DFT results

## the aqueous cleavage of the Si-O bond of Si(OSiH3)(OH)2-OSiH3 (a cluster model of SiO2) by water (helped by F⁻), 3 further explicit waters, etchant at 1 mol/L, an alternative to the lowest path found, associative path
PBE0-D3(BJ)/SMD//B3LYP-D4 results
remark: this method missed its lab check
Gibbs free energy of activation ΔG‡ at 25 °C for the greatest climb from the reactants or any previously reached minimum: 73.5 kJ/mol

## Be–Ca pair (neutral atoms, isolated), lowest electronic state found, relative to the separate atoms
scalar-relativistic r2SCAN results
remark: not checked against measurements
interaction potential at an internuclear distance of 2.2 Å: 0.632 eV
interaction potential at an internuclear distance of 2.4 Å: 0.128 eV
interaction potential at an internuclear distance of 2.6 Å: -0.065 eV
interaction potential at an internuclear distance of 2.8 Å: -0.234 eV

## wurtzite-type AlN with beryllium substituted on 12.5% and zirconium on 12.5% of the cation sites, stress-free, one quasi-random Al36Be6Zr6N48 cell, single domain
PBEsol results
remark: not checked against measurements; linear only in small strains
elastic stiffness C<sub>11</sub>: 321 GPa
elastic stiffness C<sub>12</sub>: 142 GPa
elastic stiffness C<sub>13</sub>: 124 GPa
elastic stiffness C<sub>33</sub>: 264 GPa
elastic stiffness C<sub>44</sub>: 100 GPa

## isolated Co adatom at the A step of stepped Ni(111) (square microfacet)
r2SCAN+rVV10 results
adsorption energy difference between the foot of the step and the terrace (step minus terrace, negative if the step is favored): -0.987 eV

## gas-phase dissociative ionization e⁻ + HfCl(NMe2) → HfCl⁺ + NMe2 + 2 e⁻
r2SCAN-D4//ωB97X-D3(BJ) results
remark: not checked against measurements; the spin-orbit correction may lower a closed shell slightly too much
E<sub>th</sub> (thermochemical, 0 K): 10.90 eV

## the reaction cyclo[C(CH3)(NCH3)N(CH3)Si]* → SiN(C(CH3)(NCH3))(CH3)* on Ir(111)
r2SCAN+rVV10//rev-vdW-DF2 results
remark: the same calculation in rev-vdW-DF2 missed its lab check
energy barrier for the surface reaction from the adsorbed initial state: 0.55 eV

## cubic Y2O3 (space group Ia-3), interstitial H, in the lowest form on its migration path
HSE06 results
remark: not checked against measurements
minimum principal component of the elastic dipole tensor, charge state +1, Fermi level at the valence band maximum (positive for expansion): 0.2 eV
second-largest principal value of the elastic dipole tensor P<sub>ij</sub> at q = +1 with the Fermi level at the valence band edge (positive sign for expansion): 2.4 eV
most positive principal value of the elastic dipole tensor for charge state +1, Fermi level pinned at the VBM (positive for an expansive defect): 4.8 eV

## wurtzite AlN (space group P63mc), interstitial O, charge -1, spin 1/2, about Cs symmetry, nucleus: N with 4 Al at 1.84 to 1.96 Å, 2.41 Å from the atom with the most spin
r2SCAN on HSE06 geometries results
remark: this charge is never the stable one
¹⁴N nuclear quadrupole coupling constant: 0.46 MHz
spin-up minus spin-down electron count in the atom's Voronoi cell: 0.115 electrons

## single W adatom on the W(211) surface
transition-state theory on RPBE with PBEsol's prefactor results
remark: the same calculation in r2SCAN+rVV10 missed its lab check on barriers; the prefactor is assumed, and may be tenfold off
adatom-surface atom exchange rate per path at 25 °C: 2.3e-18 s⁻¹
adatom-surface atom exchange rate per path at 100 °C: 2.4e-12 s⁻¹
adatom-surface atom exchange rate per path at 250 °C: 1.8e-05 s⁻¹
adatom-surface atom exchange rate per path at 400 °C: 0.11 s⁻¹

## amorphous HfO2 and amorphous SiO2 between TiN(001) electrodes with 1.7 more O per nm², model's 2 O atoms bonded to two Hf and one Si in the amorphous SiO2 in a stack
PBEsol on r2SCAN geometries results
remark: atoms' shifts narrowly missed their lab check; one small model of the interface; the shift's zero is unsure by a few tenths of an eV; includes this model's interface dipole
mean O 1s initial-state CLS with respect to the average line position 3–5.5 Å from the metal in a-HfO<sub>2</sub>: 1.20 eV
minimum O 1s initial-state CLS with respect to the average line position 3–5.5 Å from the metal in a-HfO<sub>2</sub>: 1.08 eV
maximum initial-state O 1s core-level shift relative to the mean line in amorphous HfO<sub>2</sub> 3 to 5.5 Å from the metal: 1.32 eV

## reaction 16/3 CuAl2(s) + [CuCl]4(g) → 4/3 AlCl3(s) + 28/3 CuAl(s)
RPBE//rev-vdW-DF2 results
remark: this method missed its lab check, putting depositions too far uphill
electronic energy of reaction: -5.15 eV
thermodynamic driving force as ΔG of reaction at 200 °C, each gas at 1 bar: -3.67 eV
thermodynamic driving force as ΔG of reaction at 300 °C, each gas at 1 bar: -3.38 eV
thermodynamic driving force as ΔG of reaction at 400 °C, each gas at 1 bar: -3.08 eV

## aqueous cleavage of the Si-O bond of Si(CH(CH3)2)(OH)2-OSiH3 (a cluster model of a low-k film or a silane's monolayer) by water, 3 further explicit waters, in pure water, associative path
ωB97M-V/SMD//B3LYP-D4 results
remark: this method missed its lab check
G(reactant complex) − G(separated reactants) at 25 °C: 11.0 kJ/mol
ΔG of the adduct intermediate with respect to the separate reactants at 25 °C: 112.1 kJ/mol
relative Gibbs energy of the post-reaction complex (25 °C, separated reactants as zero): 30.6 kJ/mol

## HCO adsorbate on the Mo(110) slab with a pre-existing adlayer of 2.3 Cp rings/nm², 1.75 nm² cell
optB88-vdW//rev-vdW-DF2 results
remark: the same calculation in rev-vdW-DF2 missed its lab check on clean surfaces; the clean surface's cell may differ in width
adsorption energy penalty vs. the clean surface (positive = weaker binding): 0.09 eV

## monoclinic HfO<sub>2</sub> (space group P2<sub>1</sub>/c, monoclinic), nitrogen in an interstitial position (N<sub>i</sub>), net spin 0 μB at charge +1 and 1 μB at charge 0, in a metastable form at charge +1
HSE06 + one-dimensional multiphonon theory results
remark: a lower electronic state was found; one vibration describes it poorly; the host also self-traps holes; such values missed their lab check badly, and real capture can be far faster
hole trapping cross-section at 300 K, direct multiphonon mechanism, trap charge 0 before capture: 4.5e-18 cm²
hole trapping cross-section at 150 K, direct multiphonon mechanism, trap charge 0 before capture: 3.9e-18 cm²
hole trapping cross-section at 450 K, direct multiphonon mechanism, trap charge 0 before capture: 5.3e-18 cm²
direct multiphonon rate coefficient for hole capture at T = 300 K into the defect with initial charge q = 0: 2.9e-11 cm³/s
local Arrhenius activation energy of the cross-section for capturing a hole at charge 0, near 300 K: 0.01 eV

## In-Ga-Zn oxide (amorphous, 1:1:2 metal atomic ratio), Zn atom (bonded to 4 O; 3.12 Å from the defect) at an O vacancy (charge 0; the missing O was bonded to 2 In and 1 Ga; nearest metals In at 2.0 Å, In at 2.4 Å, Ga at 2.6 Å, Zn at 3.1 Å and In at 3.8 Å)
r²SCAN results
remark: such values missed their lab check; a learned potential made the glass
C_Q(⁶⁷Zn): -21.8 MHz
EFG asymmetry parameter η: 0.74

## bare TiN(100), inhibitor layer of 1,2-ethanedithiol (bound by ethanedithiol → C2H5S2* + ½ H2), 1.78 nm² cell
rev-vdW-DF2//r2SCAN+rVV10 results
remark: r2SCAN+rVV10 missed its lab check on layers' densities and losses; its electronic state is in doubt
reaction energy per molecule for raising the grafting density from 3.4 to 3.9 nm⁻²: -0.68 eV

## SiH3I adsorbed on Si/Ti-terminated C54-TiSi2(131) (axes a < b < c)
RPBE//rev-vdW-DF2 results
remark: the same calculation in rev-vdW-DF2 missed its lab check; some starts fell apart, so it may be short-lived
surface binding energy of the adsorbate, E<sub>b</sub> (negative if bound): -0.79 eV
ΔE<sub>f</sub> (vs. SiH<sub>4</sub>(g), HI(g), H<sub>2</sub>(g)): -1.41 eV

## InGaZnO4 (space group P2/m), vacancy of Ga next to interstitial H, with its cations ordered, net spin 1 μB at charge -1 and 0 μB at charge -2
HISS + one-dimensional multiphonon theory with HSE06 coupling results
remark: one charge is never the lowest (negative U); from an extrapolated curve; near or past the s-wave limit, so it only shows fast capture; depends on where the coupling is taken; such values missed their lab check badly, and real capture can be far faster
hole trapping cross-section at 300 K, direct multiphonon mechanism, trap charge -2 before capture: 1.3e-14 cm²

## (101) face of alpha-cristobalite SiO<sub>2</sub> carrying 4.9 hydroxyls per square nanometre as single silanols, O atom (in Cl3HOW; bonded to H and W) of the adsorbed product of the step O-WCl4* + H2O → O-WCl3(OH)* + HCl (earlier: WCl5 binds at O-H and loses Cl as HCl), coverage 0.61 per nm²
PBEsol ΔSCF on r2SCAN+rVV10 geometries results
remark: its lab check passed, but had no case like this; the product may have lower forms; less sure, as electrons probably drifted into a level that the hole pulls down
binding energy E<sub>b</sub> of the oxygen 1s level with respect to the vacuum level of the surface without adsorbates (calibrated to one measured line): 538.02 eV
E<sub>B</sub>(O 1s) − E<sub>B</sub>(substrate O 1s): 0.08 eV

## clean m-ZrO<sub>2</sub>(-111), surface Zr atom (bonded to 6 O, and to Si of the adsorbate; 0.9 Å below the adsorbate-free surface's top heavy atom) beside reacted Si2H6 (split into SiH3 (on O) and SiH3 (on Zr)), coverage 0.75 per nm²
HSE06 ΔSCF on r2SCAN+rVV10 geometries results
remark: its lab check passed, but had no case like this; other products may be lower; less sure for a transition metal in a compound
E<sub>B</sub>(Zr 3d5/2) − E<sub>B</sub>(substrate Zr 3d5/2): -0.46 eV

## reaction CH<sub>3</sub>C(O)O* + O* → CH<sub>2</sub>C(O)O* + OH* on the Cu(111) surface
optB88-vdW//rev-vdW-DF2 results
remark: not checked against measurements
ΔE<sub>rxn</sub> (species adsorbed separately): 0.68 eV

## an isolated pair of neutral Os and Au atoms, lowest electronic state found, the interaction energy over the bare nuclei's repulsion
scalar-relativistic r2SCAN results
remark: not checked against measurements
screening function χ at an internuclear separation of 0.45 Å: 0.0410
screening function χ at an internuclear separation of 0.5 Å: 0.0317
screening function χ at an internuclear separation of 0.6 Å: 0.0195
screening function χ at an internuclear separation of 0.7 Å: 0.0126
screening function χ at an internuclear separation of 0.8 Å: 0.00830
screening function χ at an internuclear separation of 0.9 Å: 0.00554

## CH<sub>3</sub>OH* dissociation to CH<sub>2</sub>OH* + H* at the (0001) surface of cobalt
harmonic transition-state theory on r2SCAN+rVV10//rev-vdW-DF2 results
remark: the same calculation in rev-vdW-DF2 missed its lab check on barriers
base-10 logarithm of the forward reaction rate constant in s⁻¹ at 200 °C: 3.6
base-10 logarithm of the forward reaction rate constant in s⁻¹ at 300 °C: 5.0
base-10 logarithm of the forward reaction rate constant in s⁻¹ at 400 °C: 6.1
log10 of the reverse rate constant in s⁻¹ at 300 °C, per site at unit coverages: 4.4
log10 of the reaction probability per incident gas molecule at 300 °C: -5.1

## GaN (space group P6<sub>3</sub>mc, hexagonal), slip by 1/3[-12-10] on the (10-10) plane, between atomic planes 1.84 Å apart, with 10×10²⁰ free holes per cm³
r²SCAN results
remark: not checked against measurements
unstable SFE with out-of-plane relaxation only: 2494 mJ/m²
normalized displacement at the GSFE curve maximum, with atoms relaxed only normal to the fault plane: 0.5
maximum restoring stress, relaxation along the plane normal only: 25.84 GPa

## In-Ga-Zn oxide (amorphous, 5:1:3 metal atomic ratio), O atom (bonded to 1 In and 3 Zn; 3.45 Å from the defect) at an O vacancy holding two H (charge +2; as one H on metal and a hydroxyl; the missing O was bonded to 3 In and 1 Zn; nearest metals In at 2.0 Å, In at 2.5 Å, In at 2.6 Å, Zn at 2.6 Å and In at 3.6 Å)
r²SCAN results
remark: not checked against measurements; a learned potential made the glass; without the cell's charged background, about 0.2 eV higher per unit of positive charge; with the core hole its sign may differ
initial-state O 1s core-level shift (CLS) from the mean O binding energy in the defect-free film: 0.10 eV
O 1s binding energy shift without final-state effects, relative to the same atom in the absence of the defect: 0.35 eV

## atomic Cl/ZrN(100), clean surface, coverage 0.73 per nm²
vdW-DF2 results
shortest interfacial Cl-Zr bond, adsorbate Cl to substrate Zr: 2.53 angstrom

## borophosphosilicate glass with three B and two P to 14 Si (modelled as Si28B6P4O75), one triplet O2 molecule
r2SCAN on r2SCAN+rVV10 geometries results
remark: not checked against measurements; the glass is a bond-switching model; the search can miss sites where the gas takes an electron or reacts
incorporation energy at the lowest-energy site (relative to the isolated gas species, negative if bound, median of 5 supercells): -0.08 eV

## the reaction cyclo[CH(SiCl)CHCHCHCH]* → (Cp)* + SiCl* on Si-terminated tetragonal MoSi2(112)
RPBE//rev-vdW-DF2 results
remark: not checked against measurements; the surface itself rearranges
ΔE<sub>rxn</sub> (species adsorbed separately): 0.14 eV

## MoBr<sub>4</sub> on β-Mo<sub>2</sub>N(001) with both Mo and N atoms in the terminating layer
rev-vdW-DF2 results
remark: this method missed its lab check on binding energies
Gibbs adsorption energy within the harmonic approximation at 200 °C and 10 Pa: -4.56 eV
Gibbs adsorption energy within the harmonic approximation at 300 °C and 10 Pa: -4.26 eV
Gibbs adsorption energy within the harmonic approximation at 400 °C and 10 Pa: -3.96 eV

## the gas-phase ion-pair formation e⁻ + InCl2(NiPr2) → InCl2⁻ + NiPr2⁺ (rearranged) + e⁻
PBE0-D3(BJ)//ωB97X-D3(BJ) results
remark: not checked against measurements
E<sub>th</sub> (thermochemical, 0 K): 4.23 eV

## CoSi<sub>2</sub> (space group Fm-3m, cubic), aluminum in an interstitial position (Al<sub>i</sub>)
RPBE + defect scattering theory results
remark: not checked against measurements; may not be converged with the cell's size
residual resistivity increase per at.% of defects, dilute limit: 2.31 μΩ cm per at.%

## In-Ga-Zn oxide (amorphous, 10:1:1 metal atomic ratio), In atom (bonded to 5 O; to 4 O without the defect; 3.19 Å from the defect) at an O vacancy holding two H (charge +2; as one H on metal and a hydroxyl; the missing O was bonded to 3 In; nearest metals In at 1.8 Å, In at 2.3 Å, In at 2.3 Å, In at 3.2 Å and In at 3.6 Å)
r²SCAN results
remark: not checked against measurements; a learned potential made the glass; without the cell's charged background, about 0.2 eV higher per unit of positive charge; with the core hole its sign may differ
initial-state In 1s core-level shift (CLS) from the mean In binding energy in the defect-free film: -0.14 eV
In 1s binding energy shift without final-state effects, relative to the same atom in the absence of the defect: -0.06 eV